SrCu2Sn2 (space group C2/m), +2% uniaxial strain along [001] by r2SCAN => density of states N(E) averaged over approximately E$_F$ ± 0.2 eV 0.363 states/eV per atom, elastic strain energy 2.700 meV/atom, uniaxial stress σ (positive in tension) 2.164 GPa
Ti2Zn (space group P63/mmc), on the lattice of Ti2Al by r2SCAN+D3(BJ) (remark: doubtful: the cells may be in different spin or electronic states, so their differences needn't come from the stated change) => density of states N(E) averaged over approximately E$_F$ ± 0.2 eV 0.442 states/eV per atom
tetragonal ZrTaRh$_2$ (space group P4/mmm) by PBEsol => density of states N(E) averaged over approximately E$_F$ ± 0.2 eV 0.811 states/eV per atom, Fermi-surface average of v$_F$ 3.529 10⁵ m/s, Voigt–Reuss–Hill shear modulus 47.95 GPa, E$_{Hill}$ 132.7 GPa, elastic stiffness constant C$_{11}$ 213.2 GPa, elastic stiffness constant C$_{12}$ 151.8 GPa
1T-niobium diselenide (space group P$\bar{3}$m1), [11$\bar{2}$0], [0001] shear strain component = +3.6% by GFN1-xTB (tight binding) => density of states N(E) averaged over approximately E$_F$ ± 0.2 eV 1.212 states/eV per atom, Fermi-surface average of v$_F$ 2.020 10⁵ m/s, elastic strain energy 2.877 meV/atom, stress in shear 1.471 GPa
Pt2Mo-type VNi2 (space group Immm), +2% uniaxial strain along [001] by HSE06 => density of states N(E) averaged over approximately E$_F$ ± 0.2 eV 0.592 states/eV per atom, Fermi-surface average of v$_F$ 5.034 10⁵ m/s, elastic strain energy 3.219 meV/atom, uniaxial stress σ (positive in tension) 4.649 GPa
monoclinic CsKO$_2$Cl (space group Cm) by SOGGA => density of states N(E) averaged over approximately E$_F$ ± 0.2 eV 1.762 states/eV per atom
rhombohedral BaPdAlIn (space group R3m) by r2SCAN => density of states N(E) averaged over approximately E$_F$ ± 0.2 eV 0.720 states/eV per atom, Fermi-surface average of v$_F$ 4.060 10⁵ m/s
ZrTiSe2Te2 (space group P3m1), -1% uniaxial strain along [11-20] by LDA => density of states N(E) averaged over approximately E$_F$ ± 0.2 eV 0.349 states/eV per atom
tetragonal manganese disilicide (space group P4/mmm) by r2SCAN => density of states N(E) averaged over approximately E$_F$ ± 0.2 eV 0.464 states/eV per atom, Fermi-surface average of v$_F$ 2.260 10⁵ m/s, spin polarisation near the Fermi level -79.26 %, largest atomic spin magnetic moment 0.791 Bohr magnetons
hexagonal HfTa$_2$ (space group P6/mmm) by HSE06 => density of states N(E) averaged over approximately E$_F$ ± 0.2 eV 0.662 states/eV per atom, Fermi-surface average of v$_F$ 4.891 10⁵ m/s
TiMoAlN (space group P-6m2) by PBEsol => density of states N(E) averaged over approximately E$_F$ ± 0.2 eV 0.492 states/eV per atom, Voigt–Reuss–Hill shear modulus 113.1 GPa, E$_{Hill}$ 281.2 GPa, elastic stiffness constant C$_{11}$ 316.6 GPa, elastic stiffness constant C$_{12}$ 81.88 GPa, elastic stiffness constant C$_{13}$ 130.1 GPa
Y2ZrP3 (space group I4/mmm), +1% biaxial strain in the (001) plane by N12 => density of states N(E) averaged over approximately E$_F$ ± 0.2 eV 0.253 states/eV per atom, elastic strain energy 3.407 meV/atom, average in-plane stress (tensile positive) 2.887 GPa
tetragonal AgBPbO$_4$ (space group I$\bar{4}$), in the unit cell of AgBGeO$_4$ by MS-PBEl => density of states N(E) averaged over approximately E$_F$ ± 0.2 eV 0.241 states/eV per atom
cubic AgAl (space group P2$_1$3) by OFR2 => density of states N(E) averaged over approximately E$_F$ ± 0.2 eV 0.212 states/eV per atom
tetragonal CaZnGeH (space group P4/nmm) by LDA => density of states N(E) averaged over approximately E$_F$ ± 0.2 eV 0.278 states/eV per atom
hexagonal SrLa (space group P$\bar{6}$m2) by PBEsol => density of states N(E) averaged over approximately E$_F$ ± 0.2 eV 1.713 states/eV per atom, Fermi-surface average of v$_F$ 2.282 10⁵ m/s, Voigt–Reuss–Hill shear modulus 10.20 GPa, E$_{Hill}$ 26.30 GPa, elastic stiffness constant C$_{11}$ 34.96 GPa, elastic stiffness constant C$_{12}$ 20.49 GPa
cubic Ba$_3$ZnO (space group Pm$\bar{3}$m) by HSE06 => density of states N(E) averaged over approximately E$_F$ ± 0.2 eV 0.801 states/eV per atom, Voigt–Reuss–Hill shear modulus 10.18 GPa, E$_{Hill}$ 27.45 GPa, elastic stiffness constant C$_{11}$ 35.06 GPa, elastic stiffness constant C$_{12}$ 27.92 GPa, elastic stiffness constant C$_{44}$ 19.83 GPa
rhombohedral Co$_2$NiGe$_2$ (space group R3m), under uniaxial strain of +0.8% in the [11$\bar{2}$0] direction by r2SCAN+SOC => density of states N(E) averaged over approximately E$_F$ ± 0.2 eV 0.494 states/eV per atom
Ti2AlN (space group P63/mmc) by HSE12s => density of states N(E) averaged over approximately E$_F$ ± 0.2 eV 0.368 states/eV per atom
hexagonal Zr$_3$IrCu$_2$Zn$_3$ (space group P$\bar{6}$2m) by HSE06 => density of states N(E) averaged over approximately E$_F$ ± 0.2 eV 0.575 states/eV per atom
orthorhombic NbWAlCu (space group Pmm2), in the unit cell of NbWIrCu by r2SCAN+SOC => density of states N(E) averaged over approximately E$_F$ ± 0.2 eV 0.615 states/eV per atom, Fermi-surface average of v$_F$ 3.209 10⁵ m/s
monoclinic Co$_2$Fe (space group C2/c), under uniaxial strain of +2.4% in the [010] direction by PBEsol => density of states N(E) averaged over approximately E$_F$ ± 0.2 eV 1.089 states/eV per atom, spin polarisation near the Fermi level -48.19 %, largest atomic spin magnetic moment 2.542 Bohr magnetons, elastic strain energy 2.978 meV/atom, uniaxial stress σ (positive in tension) 3.879 GPa
ZrNi2B2 (space group I4/mmm) by rMS-RPBEl => density of states N(E) averaged over approximately E$_F$ ± 0.2 eV 0.540 states/eV per atom
TiCrRu5Ir (space group Amm2), at 8 GPa by TM => density of states N(E) averaged over approximately E$_F$ ± 0.2 eV 1.010 states/eV per atom
orthorhombic Au$_3$In (space group Pmmn), external pressure of 9 GPa by rMS-RPBEl => density of states N(E) averaged over approximately E$_F$ ± 0.2 eV 0.283 states/eV per atom
tetragonal ScZn$_2$Si (space group P4/mmm) by TPSS => density of states N(E) averaged over approximately E$_F$ ± 0.2 eV 0.265 states/eV per atom, Fermi-surface average of v$_F$ 8.471 10⁵ m/s
Pb2Si3Ge5 (space group R3m) by MS2 => density of states N(E) averaged over approximately E$_F$ ± 0.2 eV 0.119 states/eV per atom
NbIr3 (space group P63/mmc), on the lattice of WIr3 by LDA (remark: doubtful) => density of states N(E) averaged over approximately E$_F$ ± 0.2 eV 0.351 states/eV per atom
Sb3AlN3P (space group P3m1), on the lattice of In3AlN3P by PBEsol => density of states N(E) averaged over approximately E$_F$ ± 0.2 eV 0.329 states/eV per atom
tetragonal TiMo$_2$CN$_2$ (space group I4mm) by LDA => density of states N(E) averaged over approximately E$_F$ ± 0.2 eV 0.406 states/eV per atom
tetragonal BaAuIn$_3$ (space group I4mm), under biaxial strain of -2% in the (110) plane by PBEsol => density of states N(E) averaged over approximately E$_F$ ± 0.2 eV 0.401 states/eV per atom, elastic strain energy 6.077 meV/atom, average in-plane stress (tensile positive) -1.843 GPa
Cr3Al (space group Pm-3n) by r2SCAN-L => density of states N(E) averaged over approximately E$_F$ ± 0.2 eV 0.727 states/eV per atom